Simulation summary

At the rev-vdW-DF2//r²SCAN+rVV10 level, the reaction CCTBA → Co2(CO)5(C6H10)* + CO* (CCTBA = dicobalt hexacarbonyl tert-butylacetylene) at a full inhibitor layer of aniline (bound by aniline → C6H6N* + ½ H2; 1.9 per nm²) on bare Ru(0001) (1.57 nm² cell) (remark: not checked against measurements; other bonds change too) shows a reaction energy to the adsorbed products, relative to the separated reactants of -3.94 eV.
According to transition-state theory on rev-vdW-DF2//r²SCAN+rVV10, the reaction [C6H5N]H* + ZrCp(NMe2)3 → [C6H5N]Zr(C5H5)(NMe2)2* + HNMe2 (ZrCp(NMe2)3 = (cyclopentadienyl)tris(dimethylamido)zirconium) at a full inhibitor layer of aniline (bound by aniline + OH* → C6H6N* + H2O; 4.2 per nm²) on amorphous HfO2 with 6.7 OH per nm² (1.19 nm² cell, gas at 10 Pa) (remark: not checked against measurements; from a constrained structure, not a true saddle; one patch of a glass that a learned potential made; the final products' energy is unknown; with estimated vibrations) has a log10 of the net rate per site in s⁻¹ at 150 °C, for this reaction in the absence of competing ones of -41.9, a log10 of the net rate per site in s⁻¹ at 250 °C, for this reaction in the absence of competing ones of -35.0 and a log10 of the net rate per site in s⁻¹ at 350 °C, for this reaction in the absence of competing ones of -30.2.